* CoRhRuMo (Pmm2): r²SCAN (remark: doubtful: it includes the strain energy of another functional's geometry) E_mix (ref. MoRu₂Co and MoRh₂Co, both Pmm2) 5.897 meV/atom